First-principles data

According to RPBE//rev-vdW-DF2, cyclo[C(CHCH2)CCCHCH](ads) → cyclo[C(CHCH)CCCHCH](ads) + H(ads) over Si-terminated NiSi2 (111) (remark: not checked against measurements) has a reaction energy for separately adsorbed reactants and products of 0.07 eV.
At the DFT-PBEsol level, the Mo adatom on Si-terminated A15 Mo3Si(110) (unreconstructed surface, lowest-energy termination) (remark: the same calculation in r2SCAN missed its lab check on pure metals' adatoms; a lower path may exist) shows a migration energy Em for motion across [001] of 1.97 eV and an activation energy Q for diffusion transverse to [001], formation plus migration, at exact stoichiometry and 300 °C of 3.26 eV.
At the CCSD(T)//ωB97X-D3(BJ) level, the gas-phase dissociation tBuNH2 → tBu + NH2 (parent molecule: tert-butylamine) (remark: not checked against measurements) shows a BDE at 0 K of 3.63 eV.
According to RPBE//rev-vdW-DF2, the elementary step Ni(PF3)4* → Ni(PF3)3* + PF3* on NiAl(110) with mixed Al/Ni termination (remark: this method puts whole depositions too far uphill) has a reaction energy for separately adsorbed reactants and products of -0.23 eV.
According to harmonic transition-state theory on RPBE//rev-vdW-DF2, the reaction Mo(CH2CHCH2)Cp(CO)2* → MoCp(CO)2* + CH2CHCH2* on Mo(110) precovered with 1.7 (Cp) per nm² (lateral cell area: 1.75 nm²) (remark: an adsorbed state may be short-lived; no saddle, as the path falls straight to the products; may be too fast, as any rise to the separated fragments isn't counted) has a log10 of the rate constant of the forward reaction in s⁻¹ at 200 °C of 12.1, a log10 of the rate constant of the forward reaction in s⁻¹ at 300 °C of 12.3 and a log10 of the rate constant of the forward reaction in s⁻¹ at 400 °C of 12.4.
At the transition-state theory on r2SCAN-D4//PBE0-D3(BJ) level, the gas-phase reaction InH2(iPr) → InH3 + propene (remark: not checked against measurements) shows a log10 k∞ (s⁻¹) at 200 °C of -1.5, a log10 k∞ (s⁻¹) at 300 °C of 1.0 and a log10 k∞ (s⁻¹) at 400 °C of 2.8.
According to DD-r2SCAN, carbon incorporated on the oxygen sublattice in monoclinic Ga2O3 (on O bonded to 3 Ga at 1.91 Å on average, magnetization 0 μB per cell at charge +2 and 1 μB per cell at charge +1, not the lowest-energy form at charge +1) (remark: one charge is never the lowest (negative U); the host also self-traps holes; such barriers missed their lab check, and real ones can be far lower) has a classical hole capture barrier at charge +1 from the configuration coordinate diagram of 0.72 eV and an Eb (Marcus), hole capture, q = +1 of 0.71 eV.
According to HSE06-D3(BJ)//r2SCAN+rVV10, the reaction O-Mo(NMe2)3* + H2O → O-Mo(NMe2)2(OH)* + HNMe2 (co-reactant's ligand exchange; following O-H* + Mo(NMe2)4 → O-Mo(NMe2)3* + HNMe2; the grafted Mo is bonded to one O of the surface) on α-cristobalite SiO2(101) with 4.9 single Si-OH groups per nm² (lateral cell area of 1.63 nm²) (remark: not checked against measurements) has an adsorption energy of the reactant before it reacts (negative values mean binding) of -0.61 eV and a ΔE_rxn from the separated reactants to the separated products of 0.20 eV.
At the ωB97M-V/SMD//B3LYP-D4 level, the first transition state in the aqueous cleavage of the Hf-N bond of Hf(OH)3-NHHf(OH)3 (a cluster model of the oxidised surface of a nitride of Hf) by HCl (3 further explicit waters, etchant at 1 mol/L, its parts already together, a path on which the metal first binds the new group; at this point: Hf-Cl forms) shows a WBI(Hf–N_leaving) of 0.56, an intrinsic atomic orbital (IAO) charge on the Hf center of 1.78 e, a charge of the departing N atom in the intrinsic atomic orbital basis of -0.97 e and a Wiberg bond index of the forming Hf–Cl bond of 0.17.
At the DFT-PBEsol level, MgO [#225] (shear plane (111), shear direction [1-10], remaining stresses zero) (remark: past the first instability in r2SCAN) shows a true shear stress at a shear strain of 17.5% of 15.8 GPa, a true shear stress at a shear strain of 21% of 17.1 GPa, a true shear stress at a shear strain of 24.5% of 17.8 GPa, a true shear stress at a shear strain of 28% of 17.9 GPa and a true shear stress at a shear strain of 31.5% of 17.4 GPa.
According to scalar-relativistic r2SCAN, a neutral C atom interacting with a neutral Sn atom in vacuum (lowest-energy spin-unrestricted solution found) has a twice the total spin projection (2S_z) at 1.6 Å of 2 and a twice the total spin projection (2S_z) at 1.8 Å of 2.
According to scalar-relativistic ωB97M-V, a neutral C atom interacting with a neutral Rb atom in vacuum (energies in the center-of-mass system, collision at zero impact parameter, lowest state found) (remark: not checked against measurements) has a classical turning point at 1000 eV of 0.390 Å and a classical turning point at 3000 eV of 0.2417 Å.
According to DFT-HSE06, an O vacancy near the interface of SiO2 on Si-strained Si0.75Ge0.25(110) (3.4 Å from interface 2 in a-SiO2, coordinated by 2 Si) (remark: one site in one model) has a net spin magnetic moment in charge state +2 of 0.00 Bohr magnetons and a d(Si–Si), shortest across the vacancy in the +2 charge state of 5.35 Å.
At the r2SCAN+rVV10 level, the reaction Mo(C6H6)2 → C12H11Mo* + H* (by C-H scission, on the surface's metal atoms) at a full inhibitor layer of bis(dimethylamino)dimethylsilane (bound by SiMe2(NMe2)2 → SiC4H12N* + C2H6N*; 1.1 per nm²), less one molecule per cell, on bare (100) face of TiN (slab cell with a surface area of 1.78 nm²) (remark: not checked against measurements; its electronic state is in doubt) shows an activation energy Ea referenced to the adsorbed state of 1.61 eV.
At the transition-state theory on rev-vdW-DF2//r2SCAN+rVV10 level, the reaction Ru(tmm)(CO)3 → Ru(tmm)(CO)2* + CO (Ru(tmm)(CO)3 = tricarbonyl(trimethylenemethane)ruthenium) at a full inhibitor layer of acetic acid (bound by AcOH + OH* → C2H3O2* + H2O; 5.4 per nm²), less one molecule per cell, on amorphous Al2O3 with 7.2 OH per 100 Å² of surface (lateral cell area 1.11 nm², under 10 Pa of gas) (remark: not checked against measurements; from a constrained structure, not a true saddle; one patch of a glass that a learned potential made; the final products' energy is unknown; the reference layer relaxed to a lower form; the slab has a lower form; with estimated vibrations) shows a log10 of the site-normalised net rate (s⁻¹) at 150 °C, parallel reactions not considered of -36.5, a log10 of the site-normalised net rate (s⁻¹) at 250 °C, parallel reactions not considered of -29.6 and a log10 of the site-normalised net rate (s⁻¹) at 350 °C, parallel reactions not considered of -24.9.
According to DFT-r2SCAN, θ-CuAl2 with Si substituted on Cu sites at the (101)[010] symmetric tilt grain boundary (Cu substitutional site, 2.0 Å off the boundary plane, 1 solute/0.92 nm²) (remark: not checked against measurements; a lower structure of the clean boundary exists) has an impurity segregation energy with respect to a substitutional lattice site in bulk CuAl2 (negative if bound) of 0.22 eV.
According to r2SCAN (VASP), Tl substituting for Si at the (0001) triple Shockley-type stacking fault, (5,3) in Zhdanov notation, in SiC [#186] (4H polytype, Zhdanov notation read towards the Si face, charge state -1) (remark: not checked against measurements; uncertain by about 0.01 eV from the potential step across the fault) has a segregation energy (on the site nearest the fault plane, negative if bound, from the bulk's hexagonal site, from the side of the polar fault on which the guest's energy is lower) of 0.136 eV and a segregation energy (on the lowest site near the fault, negative if bound, from the bulk's hexagonal site, from the side of the polar fault on which the guest's energy is lower) of 0.053 eV.
According to scalar-relativistic r2SCAN, a neutral Mn atom interacting with a neutral Pd atom in vacuum (vs. Ecm, classical scattering on the repulsive part of V(r), lowest state found) (remark: not checked against measurements) has a σm at 100 eV of 3.85 Å², a σm at 300 eV of 2.44 Å², a σm at 1000 eV of 1.37 Å² and a σm at 3000 eV of 0.735 Å².
At the HSE06 on r2SCAN+rVV10 geometries level, ZrO2 in the tetragonal P42/nmc phase with 6.25% silicon substitution on the cation sublattice (in-plane cell vectors of the polar phase's (111) plane scaled by +1% biaxial strain, own orientation of lowest energy, one special quasi-random Zr30Si2O64 cell) (remark: not checked against measurements; the tetragonal cell is distorted, and is tetragonal only on average) shows a calculated VBM–CBM gap (counting any defect levels) of 5.8 eV.
According to transition-state theory on optB88-vdW//r2SCAN+rVV10 (no better than guessing on published processes), the initial uptake of bis(tert-butylimido)bis(dimethylamido)molybdenum after the inhibitor (dimethylamino)trimethylsilane (100 Pa; a layer with a one-molecule gap in each cell wherever it stays) on clean W(110) vs. a-Si3N4 bearing 4.3 NH2/nm² and 4.3 NH/nm² (at 10 Pa precursor) (remark: r2SCAN+rVV10 missed its lab check on sticking probabilities; first steps on ideal surfaces, not a film's selectivity; one patch of a glass that a learned potential made; the slab has a lower form; this approach missed its lab check on selectivity; uptake on W(110) may be too high) has a log10[uptake rate on W(110) / uptake rate on Si3N4] at 150 °C of 2.8, a log10[uptake rate on W(110) / uptake rate on Si3N4] at 250 °C of 4.0 and a log10[uptake rate on W(110) / uptake rate on Si3N4] at 350 °C of 4.8.
At the LAK on r2SCAN geometries level, an O atom (bonded to 4 In; 3.82 Å from the defect) at an O vacancy (charge +2; the missing O was bonded to 3 In; nearest metals In at 2.2 Å, In at 2.4 Å, In at 2.6 Å, In at 3.2 Å and Zn at 3.3 Å) in amorphous In-Zn-O with In:Zn = 2:1 (remark: such values missed their lab check; a learned potential made the glass) shows an oxygen-17 quadrupolar coupling C_Q of 1.80 MHz.
At the RPBE//rev-vdW-DF2 level, the reaction Al(MeCp)(CH3)* → Al(MeCp)* + CH3* on Al/Sc-terminated Al3Sc(111) (remark: this method puts whole depositions too far uphill) shows a reaction energy for separately adsorbed reactants and products of -0.45 eV.
At the DFT-HSE06 level, wurtzite AlN alloyed with Be and Ge at 16.7% and 16.7% of the cation sites, respectively (σ = 0, single SQS configuration, Al32Be8Ge8N48) shows a longitudinal bulk acoustic wave velocity along the c axis, open circuit of 10.31 km s⁻¹.
At the ωB97M-V//ωB97X-D3(BJ) level, the capture of a free electron by vapor-phase SiH3(OCH2CF3) with dissociation to SiH3⁻ + OCH2CF3 (remark: not checked against measurements) shows a reaction threshold energy from thermochemistry at 0 K of 3.31 eV.